{"formula": "α-trizinc bis(orthophosphate)", "case": "at 600 K", "xc": "r2SCAN meta-GGA", "phonon frequency below which 50% of the heat is carried [1/cm]": 48, "phonon frequency below which 90% of the heat is carried [1/cm]": 175}
{"formula": "tetragonal PbAgOBr", "sg": "P4/nmm", "xc": "r²SCAN and r²SCAN+rVV10", "remark": "has imaginary modes", "electronic part of the relative permittivity (ε_el)": 4.57, "RI": 2.14, "birefringence Δn": 0.045, "reflectivity below the band gap": 0.131, "electronic polarizability α_e [Å³ per formula unit]": 13.7, "max. polar LO freq. [1/cm]": 506}